Task: estimate the r2SCAN+D3(BJ)-ATM result for KAlGeO₄ (I4̄).
Answer: harmonic average of the effective mass of holes over crystal directions 3.626 m_e

Q: What does SCAN+rVV10 give for Ba₃Lu₂O₆ (I4/mmm)?
A: The harmonic average of the effective mass of holes over crystal directions is 1.468 m_e.

Q: What does WC give for NaScSeTe (R3m)?
A: The harmonic average of the effective mass of holes over crystal directions is 0.298 m_e.

Q: What does DFT (r2SCAN) give for BaSrCa2As2O (I4mm)?
A: The harmonic average of the effective mass of holes over crystal directions is 0.324 m_e.

Task: estimate the DFT (PBEsol) result for RbMgBi (P4/nmm).
Answer: harmonic average of the effective mass of holes over crystal directions 0.397 m_e, GH 12.70 GPa, modulus of elasticity (Hill average) 31.43 GPa, C11 47.27 GPa and C12 7.08 GPa

Q: What does DFT (r2SCAN) give for MgCdSnSe₂S (Cm)?
A: The harmonic average of the effective mass of holes over crystal directions is 0.481 m_e and the mixing energy relative to MgCdSnS₃ and MgCdSnSe₃ in the P3m1 structure is 5.464 meV/atom.

Q: What does HSEsol give for CsRbKSb (F-43m) (remark: doubtful)?
A: The harmonic average of the effective mass of holes over crystal directions is 0.749 m_e.

Task: estimate the DFT (PBEsol) result for ordered Cd₀.₅Hg₀.₂₅Mg₀.₂₅Te (Pmm2).
Answer: harmonic average of the effective mass of holes over crystal directions 0.162 m_e, GH 13.40 GPa, modulus of elasticity (Hill average) 36.16 GPa, polycrystalline Poisson's ratio ν (Hill average) 0.349 and polycrystalline longitudinal elastic wave velocity vl 3.142 km s⁻¹

Q: What does optB88-vdW give for ordered In₀.₇₅Ga₀.₂₅Te₀.₂₅Se₀.₅S₀.₂₅ (Pm)?
A: The harmonic average of the effective mass of holes over crystal directions is 0.800 m_e and the mixing energy relative to In₃GaTeS₃ and In₃GaTeSe₃ in the Pm structure is -0.897 meV/atom.

Q: What does DFT (r2SCAN) give for Rb4Sn3GeSb2Bi2 (Cm) (remark: doubtful: the gap is so narrow that the bands may be inverted)?
A: The harmonic average of the effective mass of holes over crystal directions is 0.246 m_e.

Q: What does DFT (PBEsol) give for ordered Sr₃Al₂As₂.₅P₁.₅ (P1)?
A: The harmonic average of the effective mass of holes over crystal directions is 0.306 m_e, the GH is 29.50 GPa, the modulus of elasticity (Hill average) is 74.17 GPa, the highest Gamma-point phonon wavenumber of the calculated cell is 392.2 cm-1, the mixing energy relative to Sr₃Al₂P₄ and Sr₃Al₂As₄ in the C2/c structure is -1.139 meV/atom and the polycrystalline Poisson's ratio ν (Hill average) is 0.257.

Q: What does DFT (r2SCAN) give for ordered Sr₀.₅Ca₀.₅MoO₄ (I4̄) (remark: doubtful)?
A: The harmonic average of the effective mass of holes over crystal directions is 2.346 m_e.